Q: What does DFT-r2SCAN give for Sc2CoPt (space group Fm-3m) (remark: metallic, and in good metals electrons carry most of the heat)?
A: The bulk over shear modulus is 1.96, the longitudinal sound speed is 5.02 km/s, the transverse sound speed is 2.77 km/s, the mean sound speed is 3.08 km/s, the Debye temperature is 358 K and the minimum lattice thermal conductivity is 0.89 W/(m K).

Q: What does DFT-r2SCAN give for orthorhombic Mg5BaGe2 (space group Immm, No. 71) (remark: metallic, and in good metals electrons carry most of the heat)?
A: The bulk over shear modulus is 1.23, the longitudinal sound speed is 5.16 km/s, the transverse sound speed is 3.23 km/s, the mean sound speed is 3.55 km/s, the Debye temperature is 366 K and the minimum lattice thermal conductivity is 0.77 W/(m K).

Task: estimate the r2SCAN+U result for monoclinic FeCo3O8 (space group Cc, No. 9).
Answer: bulk over shear modulus 1.92, longitudinal sound speed 6.66 km/s, transverse sound speed 3.69 km/s, mean sound speed 4.11 km/s, Debye temperature 572 K and minimum lattice thermal conductivity 1.7 W/(m K)

Task: estimate the DFT-r2SCAN result for rhombohedral Sc4MnMgS8 (space group R3m, No. 160).
Answer: bulk over shear modulus 3.08, longitudinal sound speed 6.20 km/s, transverse sound speed 2.95 km/s, mean sound speed 3.32 km/s, Debye temperature 355 K and minimum lattice thermal conductivity 0.87 W/(m K)

Task: estimate the r2SCAN+rVV10 result for Ca8Bi5As (space group I-4) (remark: metallic, and in good metals electrons carry most of the heat).
Answer: bulk over shear modulus 2.22, longitudinal sound speed 3.38 km/s, transverse sound speed 1.79 km/s, mean sound speed 2.00 km/s, Debye temperature 191 K and minimum lattice thermal conductivity 0.40 W/(m K)

Task: estimate the DFT-r2SCAN result for cubic Co8Mn3Si5 (space group Pm-3m, No. 221) (remark: metallic, and in good metals electrons carry most of the heat).
Answer: bulk over shear modulus 1.87, longitudinal sound speed 7.40 km/s, transverse sound speed 4.14 km/s, mean sound speed 4.60 km/s, Debye temperature 620 K and minimum lattice thermal conductivity 1.8 W/(m K)

Task: estimate the r2SCAN+U+rVV10 result for triclinic AuCoF6 (space group P-1, No. 2).
Answer: bulk over shear modulus 2.20, longitudinal sound speed 3.05 km/s, transverse sound speed 1.62 km/s, mean sound speed 1.81 km/s, Debye temperature 229 K and minimum lattice thermal conductivity 0.63 W/(m K)

Q: What does r2SCAN+rVV10 give for Sr2LaAl2Sb4 (space group C2/m) (remark: metallic, and in good metals electrons carry most of the heat)?
A: The bulk over shear modulus is 2.35, the longitudinal sound speed is 3.49 km/s, the transverse sound speed is 1.82 km/s, the mean sound speed is 2.03 km/s, the Debye temperature is 193 K and the minimum lattice thermal conductivity is 0.40 W/(m K).